Relaxed structures from a DFT study of an O vacancy near the interface of amorphous HfO2 on monolayer WSe2

They can include metastable forms and reference structures, such as a clean host or a free molecule. Learned potentials proposed many of the starting structures, and made any amorphous part.

A periodic cell (H16Hf100O207Se64W32, charge +1, net moment 1 μB), relaxed in HSE06+D3(BJ):
419
Lattice="13.1978 11.4296 0 -13.1978 11.4296 0 0 0 20.1295" pbc="T T T"
Se -4.561 6.425 1.542
Se 8.656 12.121 1.546
Se 6.972 14.973 1.535
Se -4.561 17.849 1.543
Se -2.878 3.537 1.55
Se 0.39 3.541 1.596
Se 3.652 3.519 1.634
Se -1.243 6.399 1.578
Se 2.022 6.405 1.615
Se 5.274 6.396 1.587
Se -9.561 9.308 1.626
Se -6.205 9.296 1.583
Se -2.89 9.277 1.574
Se 0.386 9.262 1.595
Se 3.637 9.293 1.617
Se 6.988 9.284 1.574
Se 10.307 9.274 1.575
Se -11.18 12.112 1.636
Se -7.888 12.147 1.629
Se -4.547 12.119 1.558
Se -1.251 12.12 1.587
Se 2.009 12.11 1.615
Se 5.31 12.144 1.598
Se 11.957 12.126 1.594
Se -6.232 14.967 1.558
Se -2.878 14.966 1.56
Se 0.381 14.972 1.583
Se 3.645 14.951 1.604
Se -1.249 17.832 1.574
Se 2.013 17.848 1.604
Se 5.281 17.84 1.569
Se 0.387 20.699 1.602
W -1.267 2.597 3.244
W -2.911 5.45 3.193
W 0.371 5.448 3.249
W -6.219 5.456 3.173
W -7.88 8.338 3.205
W -4.555 8.326 3.205
W -1.266 8.303 3.235
W 5.317 8.334 3.206
W 8.641 8.323 3.203
W -6.195 11.193 3.231
W -2.908 11.175 3.232
W 6.999 11.193 3.211
W 10.29 11.178 3.225
W -4.547 14.03 3.196
W -1.265 14.022 3.242
W 8.645 14.034 3.184
W 5.332 14.051 3.23
W -6.214 16.888 3.184
W -2.91 16.88 3.2
W 0.365 16.876 3.241
W 3.651 16.87 3.229
W -1.265 19.732 3.237
W 2.01 2.582 3.283
W 3.651 5.439 3.258
W 2.022 8.313 3.261
W -12.823 11.16 3.279
W -9.526 11.179 3.293
W 0.373 11.158 3.265
W 3.67 11.18 3.263
W 2.009 14.013 3.26
W -7.862 14.05 3.262
W 2.024 19.748 3.268
Se -4.571 6.402 4.825
Se 5.338 6.42 4.826
Se -6.163 15.008 4.843
Se 7.018 15.001 4.832
Se -4.567 17.839 4.835
Se 5.331 17.843 4.809
Se 3.662 3.543 4.915
Se -2.935 3.565 4.861
Se 0.356 3.557 4.916
Se -1.292 6.398 4.887
Se 2.005 6.407 4.904
Se 0.367 9.248 4.911
Se -9.503 9.253 4.917
Se -6.21 9.269 4.86
Se -2.918 9.264 4.882
Se 3.69 9.266 4.896
Se 6.986 9.276 4.852
Se 10.276 9.267 4.878
Se -11.182 12.111 4.946
Se -7.826 12.148 4.918
Se -4.548 12.145 4.878
Se -1.277 12.123 4.905
Se 2.021 12.112 4.923
Se 8.643 12.146 4.86
Se 11.913 12.127 4.907
Se 5.363 12.151 4.888
Se -2.925 14.991 4.869
Se 0.362 14.983 4.905
Se 3.662 14.975 4.886
Se -1.288 17.826 4.889
Se 2.007 17.824 4.886
Se 0.364 20.677 4.921
H 6.026 6.536 6.968
H -7.407 6.645 7.013
H 2.856 17.181 7.062
H 2.863 5.202 7.264
H -4.805 7.111 7.262
O -7.65 14.822 7.264
O 5.394 14.872 7.295
H -4.769 18.456 7.448
H 0.335 0.306 7.577
O 3.543 5.79 7.609
H 0.295 11.601 7.572
O 0.066 10.675 7.723
O 3.472 17.478 7.738
O 0.913 2.061 7.796
O -2.306 2.487 7.773
O 0.936 13.467 7.766
O 0.059 22.26 7.781
O -7.1 6.321 7.868
O 6.175 6.313 7.896
O -2.222 13.915 7.867
O -4.882 7.778 7.953
O 3.56 8.951 8.008
O 8.371 7.708 8.125
Hf -7.212 13.059 8.082
Hf 5.877 13.199 8.14
O -10.398 9.391 8.19
O 4.115 12.207 8.324
O -9.194 12.36 8.274
O 7.757 12.448 8.286
O -0.112 4.951 8.396
O 0.93 7.639 8.426
O -5.212 12.728 8.456
O -0.053 16.438 8.527
Hf -0.606 3.082 8.64
Hf -0.505 14.571 8.629
O 1.007 19.108 8.557
Hf 5.075 4.626 8.68
Hf 2.87 7.319 8.846
O -1.396 8.54 8.841
Hf 4.984 16.181 8.764
O -2.641 6.281 8.859
O -7.176 11.094 8.946
O -1.301 20.013 8.972
Hf 9.7 13.165 9.098
Hf -10.807 13.308 9.072
Hf 2.374 13.256 9.063
O -2.522 17.725 9.093
Hf 2.951 18.973 9.094
O 3.231 3.811 9.222
Hf 0.412 9.53 9.244
O 5.935 9.591 9.173
Hf 0.575 21.047 9.179
Hf -3.299 8.168 9.308
O -8.238 8.511 9.332
Hf 3.962 10.353 9.3
Hf -9.156 10.471 9.308
O 3.234 15.099 9.258
Hf -0.625 6.592 9.376
Hf 6.627 7.707 9.433
Hf -3.29 13.423 9.388
Hf -3.196 19.575 9.447
Hf -6.431 7.521 9.461
O 9.702 11.061 9.628
O 2.014 11.264 9.601
O 8.801 14.956 9.575
Hf -0.457 18.081 9.6
O -7.377 14.169 9.694
O 5.856 14.424 9.723
O -4.407 15.15 9.687
O -3.349 11.219 9.78
O 4.616 6.906 9.916
O -5.101 9.178 9.876
Hf 7.587 10.986 9.866
Hf -5.396 11.214 9.912
O -11.111 11.425 9.863
O 8.198 9.046 10.058
O 0.803 2.809 10.244
O 11.476 12.832 10.154
O 0.881 14.278 10.228
O -6.833 16.648 10.243
O 6.44 17.004 10.163
O 4.004 17.46 10.216
O 2.354 8.943 10.273
O -1.468 12.736 10.324
O -1.835 15.049 10.347
O -1.693 3.842 10.394
Hf -3.301 5.094 10.489
O 2.001 6.148 10.524
O 1.585 17.694 10.624
O 2.25 20.483 10.607
O -4.395 6.987 10.69
Hf -3.219 16.562 10.7
O 0.01 7.961 10.949
O -0.259 22.111 10.937
O -0.142 10.581 10.953
O 8.308 12.709 10.953
Hf -5.964 14.785 11.05
Hf 2.313 15.867 10.976
O -4.189 18.384 11.011
Hf 2.295 4.176 11.081
O -4.867 12.855 11.12
O 3.054 13.066 11.093
O -10.04 13.56 11.143
Hf 7.348 14.577 11.072
O -1.738 6.227 11.216
O -2.707 8.984 11.18
O -0.065 19.514 11.197
Hf 11.005 11.139 11.281
O -2.667 20.422 11.322
O 4.207 10.601 11.37
O -8.838 10.754 11.354
Hf -2.066 11.085 11.418
O -1.507 17.469 11.423
O -6.804 7.846 11.574
O 6.429 7.842 11.571
O 7.016 10.434 11.75
O -6.103 10.474 11.732
Hf 1.763 11.211 11.72
Hf -0.646 2.677 11.805
Hf -0.582 14.053 11.815
Hf 5.247 6.105 11.854
Hf 1.818 7.731 11.912
Hf -11.626 11.055 11.875
Hf 5.235 17.487 11.881
O -4.371 4.325 12.03
Hf -4.713 8.728 12.083
O 3.781 4.772 12.248
Hf 8.464 8.686 12.18
O -4.366 15.714 12.168
Hf 1.735 19.217 12.152
O 6.31 13.259 12.323
O 3.757 16.071 12.333
O 0.81 4.226 12.392
O 3.824 7.795 12.434
Hf 4.423 12.615 12.435
Hf -8.81 12.671 12.408
O -6.929 13.366 12.363
O 0.868 15.614 12.371
O 6.314 15.817 12.505
O 3.834 19.23 12.477
Hf -1.431 7.66 12.559
Hf -7.876 9.35 12.624
O 11.207 12.692 12.643
O -6.884 15.91 12.615
O 0.706 1.28 12.719
Hf 5.254 9.326 12.667
O 0.757 12.677 12.681
Hf -1.489 19.093 12.677
O -1.924 12.662 12.787
O 1.484 9.552 12.925
O 9.359 10.631 12.917
O -3.805 10.652 12.902
Hf -5.563 11.963 13.141
Hf 7.647 11.87 13.176
O 1.364 20.936 13.17
O 0.54 7.029 13.343
O -10.284 11.625 13.327
O -1.473 15.142 13.301
O -1.394 3.678 13.404
O 2.951 11.612 13.371
O -3.363 8.03 13.473
O -1.23 9.578 13.485
O 0.459 18.436 13.541
O 5.559 11.243 13.637
O -7.603 11.286 13.633
O -5.978 8.887 13.716
O 8.564 13.643 13.664
O -3.447 19.548 13.685
O 7.085 8.9 13.77
O -1.197 20.837 13.8
O -4.638 13.671 13.853
O -9.52 13.95 13.927
O 3.762 13.909 13.922
Hf 7.87 15.644 13.9
O 5.21 6.337 14.022
Hf -5.328 15.656 13.966
O 5.339 17.738 14.032
O -1.652 6.211 14.069
Hf -0.045 16.46 14.082
Hf -2.671 2.35 14.237
Hf 0.092 5.059 14.191
O -5.139 6.198 14.154
O -1.808 17.634 14.162
O -5.219 17.659 14.186
Hf -2.673 13.83 14.287
Hf 4.346 4.364 14.39
Hf 4.392 15.784 14.384
Hf -11.32 12.987 14.483
Hf 1.944 13.069 14.451
O 2.682 5.542 14.575
O -8.302 8.979 14.641
O 2.833 17.006 14.599
O 4.685 8.992 14.671
Hf 0.497 9.676 14.728
Hf -2.863 10.014 14.771
O 0.646 14.55 14.818
O 0.709 3.165 14.891
Hf 10.335 9.924 14.87
O -3.612 4.144 15.063
Hf -3.334 6.462 15.124
Hf 6.564 7.517 15.141
O -5.526 11.355 15.126
O -6.944 15.299 15.101
O 6.322 15.297 15.1
Hf -6.433 7.531 15.152
O 7.619 11.391 15.154
O 10.356 11.993 15.193
O -3.576 15.693 15.191
Hf 0.425 20.781 15.15
Hf 3.357 7.276 15.254
O -2.97 12.064 15.279
Hf -3.463 17.919 15.257
Hf 3.627 18.7 15.253
O 1.359 11.331 15.398
O -11.933 11.253 15.457
Hf -7.558 10.733 15.582
Hf 5.566 10.737 15.605
O 1.719 8.453 15.705
O 2.26 20.07 15.745
O -1.103 10.373 15.832
O -2.913 8.32 15.919
O -1.702 2.548 16.1
O -1.711 14.009 16.126
O -0.082 16.588 16.091
O -2.896 19.692 16.127
O -1.182 21.674 16.125
O -0.068 5.206 16.252
O -7.878 7.04 16.415
O 5.06 7.032 16.385
O 2.302 2.071 16.48
O 4.229 3.983 16.504
O -5.055 6.91 16.531
O 7.902 6.96 16.507
O 2.307 13.54 16.456
O 4.283 15.386 16.502
O -6.531 9.347 16.634
O 6.541 9.341 16.661
O 6.034 12.526 16.715
O -7.125 12.583 16.659
O 0.025 19.294 16.66
O -9.157 11.084 16.833
O 3.973 11.078 16.85
Hf 0.212 3.21 16.942
O -2.771 5.619 16.858
Hf -4.862 12.175 16.933
O -5.059 14.248 16.897
O 8.121 14.224 16.905
Hf 0.218 14.662 16.885
O -3.468 10.541 17.038
O 9.552 10.562 17.009
Hf 8.235 12.147 17.017
O 2.8 6.629 17.076
Hf -1.774 11.955 17.093
Hf 11.418 11.966 17.088
Hf -7.002 14.778 17.066
Hf 6.219 14.856 17.113
O 3.083 18.006 17.078
Hf -3.13 3.628 17.235
O -3.183 17.235 17.214
O -0.613 7.941 17.332
Hf -3.106 15.139 17.333
Hf -11.255 11.572 17.416
Hf 1.939 11.602 17.421
O 0.079 1.159 17.6
O 0.096 12.615 17.567
Hf -2.461 8.83 17.85
Hf -0.712 17.646 17.821
Hf 1.818 19.421 17.8
Hf 1.457 7.948 17.883
O -3.203 13.046 17.987
O 9.936 13.002 17.957
O -6.791 16.556 18.016
Hf -2.714 20.373 18.019
Hf 3.203 3.11 18.064
Hf -0.983 5.991 18.064
Hf 3.218 14.586 18.057
O -1.285 15.599 18.126
O 6.528 16.556 18.074
O -1.336 3.947 18.235
Hf 4.611 6.464 18.223
O 1.354 9.938 18.256
O 1.423 15.229 18.326
Hf -5.136 17.771 18.347
Hf 4.855 17.874 18.25
O 1.439 21.346 18.275
O 1.406 3.723 18.399
Hf -4.806 6.571 18.448
Hf -8.128 11.959 18.434
O -5.862 11.464 18.518
Hf 5.041 11.958 18.471
Hf -6.213 9.439 18.61
Hf 6.869 9.367 18.645
O -1.409 10.457 18.627
O 7.272 11.401 18.61
O -4.375 8.616 18.717
O -7.992 14.023 18.667
O 5.216 14.021 18.676
O 8.711 8.347 18.785
H -0.451 10.315 18.752
O 11.55 10.582 18.771
O -10.086 12.569 18.791
O 3.083 12.602 18.788
O 0.874 18.05 18.848
O -4.136 4.59 18.883
O -2.598 7.018 18.851
O 6.313 7.431 18.938
O -1.81 18.914 18.862
O 0.688 6.543 19.015
O -6.638 7.465 18.973
O 3.453 8.027 18.958
O -4.281 15.925 18.991
O 3.717 19.484 18.951
H -0.736 21.843 19.043
O 3.559 4.957 19.146
O 3.662 16.406 19.139
H -9.044 8.898 19.218
H 3.902 8.86 19.215
O 5.124 10.103 19.223
H 2.758 16.757 19.221
H 2.632 5.235 19.27
O -7.978 10.161 19.259
H 8.442 15.481 19.383
H -4.793 15.334 19.55

A periodic cell (H16Hf100O207Se64W32), relaxed in HSE06+D3(BJ):
419
Lattice="13.1978 11.4296 0 -13.1978 11.4296 0 0 0 20.1295" pbc="T T T"
Se -4.538 6.407 1.546
Se 6.987 14.955 1.541
Se -4.553 17.835 1.549
Se -2.861 3.524 1.564
Se 0.403 3.529 1.61
Se 3.663 3.508 1.639
Se -1.219 6.375 1.602
Se 2.034 6.387 1.631
Se 5.286 6.381 1.595
Se 0.4 9.239 1.605
Se -9.545 9.29 1.615
Se -6.184 9.273 1.574
Se -2.875 9.255 1.579
Se 3.65 9.272 1.626
Se 6.999 9.268 1.58
Se 10.316 9.259 1.577
Se -11.169 12.099 1.637
Se -7.876 12.128 1.622
Se -4.532 12.101 1.558
Se -1.238 12.099 1.589
Se 2.022 12.087 1.616
Se 5.321 12.125 1.601
Se 8.669 12.105 1.551
Se 11.968 12.113 1.6
Se -2.869 14.949 1.559
Se 3.659 14.931 1.598
Se -6.22 14.953 1.561
Se 0.392 14.951 1.577
Se -1.241 17.816 1.569
Se 2.025 17.83 1.594
Se 5.3 17.819 1.564
Se 0.397 20.685 1.598
W -6.202 5.44 3.175
W -2.896 5.433 3.209
W -7.865 8.319 3.196
W -4.541 8.306 3.209
W -1.252 8.284 3.246
W 5.33 8.316 3.217
W 8.653 8.309 3.208
W -6.183 11.172 3.225
W -2.896 11.157 3.235
W 7.011 11.177 3.215
W 10.302 11.161 3.23
W -4.537 14.012 3.197
W -1.254 14.004 3.24
W 5.342 14.034 3.231
W 8.658 14.016 3.191
W -6.204 16.871 3.194
W -2.898 16.863 3.199
W 0.377 16.858 3.231
W 3.663 16.851 3.22
W -1.253 19.715 3.233
W -1.253 2.58 3.256
W 2.025 2.565 3.29
W 0.388 5.429 3.273
W 3.668 5.423 3.27
W 2.036 8.296 3.275
W -12.811 11.144 3.279
W 0.385 11.14 3.27
W -9.513 11.16 3.287
W 3.683 11.162 3.269
W -7.851 14.031 3.26
W 2.022 13.996 3.255
W 2.037 19.731 3.258
Se -4.562 6.385 4.834
Se 5.355 6.403 4.844
Se -6.154 14.984 4.848
Se 7.026 14.984 4.836
Se -4.552 17.821 4.839
Se 5.339 17.825 4.802
Se -2.924 3.545 4.873
Se 0.372 3.533 4.93
Se 3.68 3.523 4.922
Se -1.279 6.382 4.906
Se 2.024 6.39 4.921
Se -9.49 9.232 4.907
Se -6.201 9.25 4.856
Se -2.908 9.247 4.888
Se 0.379 9.235 4.923
Se 10.292 9.249 4.88
Se 3.704 9.251 4.91
Se 7 9.263 4.859
Se -11.166 12.089 4.947
Se -7.814 12.126 4.912
Se -4.54 12.125 4.877
Se -1.265 12.109 4.907
Se 2.032 12.1 4.925
Se 5.375 12.136 4.89
Se 8.655 12.128 4.866
Se 11.927 12.106 4.913
Se -2.912 14.973 4.868
Se 0.376 14.969 4.899
Se 3.672 14.96 4.883
Se -1.273 17.808 4.885
Se 2.019 17.806 4.874
Se 0.38 20.656 4.916
H 6.087 6.593 7.032
H -7.448 6.689 7.004
H 2.785 17.192 7.104
H 2.857 5.361 7.299
H -4.792 7.092 7.271
O -7.673 14.887 7.295
O 5.385 14.905 7.281
H -4.709 18.605 7.352
H 0.364 0.372 7.55
H 0.298 11.628 7.586
O 3.559 5.906 7.668
O 0.07 10.703 7.739
O 3.445 17.513 7.726
O 0.098 22.316 7.726
O 0.922 2.1 7.79
O -2.29 2.472 7.797
O 0.898 13.489 7.767
O 6.257 6.31 7.937
O -7.136 6.363 7.856
O -2.224 13.928 7.872
O -4.87 7.765 7.955
O 8.418 7.831 8.052
O 3.601 9.089 8.108
Hf -7.22 13.126 8.1
Hf 5.901 13.193 8.146
O -10.414 9.425 8.19
O 4.043 12.365 8.196
O -9.192 12.403 8.269
O 7.812 12.502 8.308
O -0.114 4.987 8.39
O 0.969 7.669 8.464
O -5.222 12.759 8.457
O -0.07 16.484 8.524
O 1.007 19.138 8.548
Hf -0.6 3.123 8.639
Hf -0.514 14.614 8.633
Hf 5.057 4.702 8.726
Hf 4.968 16.179 8.73
O -2.623 6.299 8.883
Hf 2.931 7.466 8.934
O -1.378 8.55 8.866
O -7.181 11.134 8.939
O -1.271 20.087 8.945
Hf 2.359 13.259 9.047
Hf 9.704 13.162 9.124
Hf -10.805 13.349 9.074
O -2.506 17.808 9.072
Hf 2.95 18.993 9.099
Hf 0.607 21.104 9.127
O 3.216 3.852 9.235
O 3.206 15.134 9.239
Hf -3.289 8.177 9.315
O -8.251 8.545 9.322
O 5.966 9.409 9.342
Hf 0.444 9.557 9.255
Hf -9.154 10.507 9.291
Hf 4.233 10.563 9.273
Hf -0.593 6.62 9.412
Hf -6.438 7.536 9.447
Hf -3.28 13.44 9.401
Hf -3.175 19.674 9.386
Hf 6.822 7.559 9.548
O 9.733 11.069 9.641
O 2.074 11.271 9.608
O 8.811 14.967 9.584
Hf -0.464 18.134 9.593
O -7.393 14.227 9.719
O 5.853 14.453 9.715
O -4.427 15.156 9.666
Hf 7.502 10.983 9.832
O -3.345 11.236 9.785
O -11.115 11.45 9.842
O -5.102 9.195 9.859
Hf -5.394 11.234 9.897
O 4.604 6.81 9.973
O 8.24 9.099 10.065
O 6.438 17.032 10.138
O 0.797 2.829 10.244
O 11.485 12.842 10.216
O 0.86 14.326 10.228
O 3.995 17.484 10.21
O -1.868 15.068 10.34
O -6.776 16.701 10.276
O -1.689 3.853 10.383
O 2.261 8.945 10.395
O -1.474 12.754 10.353
Hf -3.295 5.105 10.497
O 1.95 6.163 10.569
Hf -3.269 16.596 10.636
O 1.579 17.715 10.613
O 2.226 20.511 10.612
O -4.4 7.004 10.698
O -4.408 18.376 10.783
O -0.255 22.103 10.914
O -0.032 7.961 11.011
O -0.134 10.593 10.958
O 8.28 12.709 10.979
Hf 2.308 15.881 10.958
Hf 2.275 4.209 11.092
O -4.867 12.875 11.113
O 3.083 13.108 11.068
O -10.046 13.572 11.14
Hf 7.344 14.589 11.054
Hf -5.96 14.79 11.063
O -2.721 8.991 11.194
O -0.088 19.497 11.212
O -1.748 6.214 11.253
O -8.852 10.776 11.337
Hf 11.007 11.129 11.29
O -2.681 20.37 11.315
O 4.21 10.633 11.367
Hf -2.054 11.088 11.428
O -1.613 17.502 11.429
O -6.824 7.866 11.559
O 6.44 7.832 11.666
O -6.11 10.495 11.711
Hf 1.813 11.15 11.696
Hf -0.665 2.666 11.797
O 7.022 10.438 11.759
Hf -0.566 14.055 11.822
Hf 5.235 6.113 11.886
Hf -11.628 11.051 11.856
Hf 5.231 17.492 11.853
O -4.359 4.31 12.035
Hf 1.782 7.72 11.968
Hf -4.73 8.746 12.075
O -4.382 15.775 12.148
Hf 1.718 19.227 12.147
Hf 8.458 8.716 12.164
O 3.776 4.766 12.262
O 3.761 16.07 12.315
O 0.786 4.23 12.403
Hf 4.431 12.633 12.411
Hf -8.822 12.683 12.405
O 6.315 13.309 12.365
O -6.934 13.36 12.356
O 0.864 15.642 12.37
O 3.813 7.801 12.476
O 6.334 15.852 12.481
O 3.81 19.248 12.469
Hf -1.472 7.664 12.586
Hf -7.901 9.369 12.602
O 0.795 12.681 12.64
O -6.913 15.887 12.644
O 0.701 1.282 12.699
Hf 5.264 9.341 12.655
O 11.207 12.679 12.684
Hf -1.488 19.085 12.696
O -1.896 12.642 12.819
O 9.369 10.632 12.911
O -3.815 10.669 12.903
O 1.456 9.551 12.976
Hf -5.566 11.964 13.135
Hf 7.647 11.896 13.152
O 1.336 20.946 13.168
O -10.295 11.625 13.318
O -1.461 15.133 13.32
O -1.441 3.691 13.38
O 0.475 7.042 13.416
O 2.976 11.602 13.355
O -3.404 8.074 13.509
O -1.251 9.577 13.508
O -7.615 11.289 13.625
O 5.579 11.262 13.629
O 0.461 18.448 13.556
O -3.445 19.512 13.642
O -6.014 8.923 13.691
O 8.574 13.665 13.714
O 7.127 8.945 13.798
O -4.623 13.681 13.816
O -1.229 20.867 13.796
O -9.525 13.942 13.934
O 3.741 13.911 13.912
Hf 7.871 15.663 13.884
O 5.234 6.344 14.05
Hf -5.32 15.659 13.966
O 5.296 17.739 14.004
O -5.155 6.221 14.082
O -1.733 6.209 14.088
Hf -0.019 16.453 14.099
Hf 0.007 5.055 14.173
O -1.781 17.625 14.19
O -5.207 17.659 14.183
Hf -2.676 2.358 14.256
Hf -2.662 13.814 14.292
Hf 4.376 4.348 14.384
Hf 1.933 13.037 14.42
Hf 4.357 15.786 14.363
Hf -11.337 12.991 14.467
O 2.743 5.536 14.584
O -8.333 8.982 14.621
O 2.788 17.004 14.575
O 4.735 9.001 14.668
Hf 0.48 9.621 14.767
Hf -2.881 10.005 14.783
O 0.653 14.536 14.813
O 0.669 3.153 14.876
Hf 10.304 9.944 14.857
O -3.601 4.221 15.114
Hf -6.509 7.533 15.074
Hf 6.604 7.53 15.137
O -5.534 11.367 15.121
O 7.643 11.404 15.145
O -6.914 15.297 15.126
O 6.299 15.311 15.065
Hf 0.392 20.797 15.146
Hf -3.401 6.478 15.159
Hf 3.428 7.268 15.239
O 10.337 12.004 15.224
O -3.579 15.681 15.198
Hf 3.568 18.711 15.226
O -3.009 12.061 15.319
Hf -3.447 17.912 15.25
O -11.966 11.264 15.447
O 1.345 11.306 15.387
Hf -7.561 10.734 15.571
Hf 5.601 10.735 15.586
O 1.821 8.473 15.696
O 2.218 20.085 15.743
O -1.13 10.371 15.849
O -2.933 8.319 15.944
O -1.728 2.567 16.119
O -1.701 13.995 16.128
O -0.057 16.573 16.111
O -2.946 19.716 16.096
O -1.222 21.67 16.145
O -0.133 5.193 16.213
O -5.186 6.879 16.433
O -7.943 7.057 16.378
O 5.116 7.06 16.404
O 2.303 13.529 16.447
O 2.287 2.073 16.469
O 4.25 3.955 16.507
O 7.925 6.918 16.511
O 4.263 15.389 16.485
O -6.528 9.342 16.602
O 6.589 9.352 16.659
O -7.119 12.562 16.675
O 6.044 12.554 16.691
O -0.029 19.3 16.66
O -9.168 11.078 16.822
O 4.002 11.08 16.833
Hf 0.201 3.216 16.923
Hf -4.847 12.163 16.938
O -5.05 14.237 16.919
O 8.12 14.249 16.877
Hf 0.229 14.64 16.884
Hf 8.241 12.175 17.003
O -3.008 5.762 17.074
O 2.858 6.614 17.066
O -3.481 10.536 17.114
O 9.543 10.588 17.058
Hf -1.776 11.938 17.121
Hf 11.398 11.982 17.111
Hf -6.99 14.775 17.092
Hf 6.2 14.827 17.061
O 3.018 18.006 17.051
O -0.516 7.923 17.181
O -3.093 17.237 17.193
Hf -3.138 3.671 17.268
Hf -3.093 15.128 17.327
Hf -11.261 11.575 17.401
Hf 1.951 11.597 17.398
O 0.068 1.173 17.597
O 0.104 12.596 17.571
Hf 1.528 7.964 17.836
Hf -0.753 17.618 17.822
Hf 1.764 19.422 17.796
Hf -2.384 8.787 17.865
O 9.927 13.044 17.977
O -3.191 13.055 18.006
Hf 3.215 14.57 18.047
O -6.779 16.552 18.046
O 6.499 16.56 18.017
Hf -2.667 20.384 17.985
Hf 3.205 3.104 18.056
Hf -0.899 6.041 18.091
O -1.275 15.57 18.139
O -1.345 3.999 18.218
Hf 4.642 6.465 18.226
O 1.38 9.939 18.249
Hf 4.785 17.886 18.206
Hf -4.967 6.434 18.321
O 1.423 15.199 18.34
O 1.396 21.357 18.259
O 1.408 3.745 18.367
Hf -8.122 11.927 18.431
Hf -5.121 17.792 18.361
O -5.844 11.434 18.527
Hf 5.053 11.954 18.454
O -4.36 8.397 18.612
Hf -6.146 9.405 18.561
Hf 6.913 9.387 18.635
O -1.375 10.442 18.639
O 7.265 11.432 18.596
O -7.991 14 18.675
O 5.217 14.024 18.656
O 8.745 8.36 18.763
H -0.416 10.313 18.771
O 11.571 10.593 18.782
O -10.087 12.556 18.779
O 3.094 12.589 18.777
O 0.84 18.045 18.846
O -4.2 4.545 18.94
O 6.351 7.446 18.943
O -6.71 7.456 18.916
O 3.498 8.042 18.945
O -1.82 18.916 18.872
O 3.673 19.489 18.928
O 0.779 6.559 18.984
O -4.252 15.95 18.98
H -0.705 21.858 19.024
O 3.573 4.952 19.138
O -2.185 7.2 19.052
O 3.643 16.401 19.123
H 2.648 5.245 19.244
H -9.04 8.89 19.167
H 3.956 8.874 19.196
O -7.938 10.102 19.199
O 5.152 10.104 19.215
H 2.732 16.732 19.216
H -4.763 15.36 19.542
H 8.448 15.419 19.499
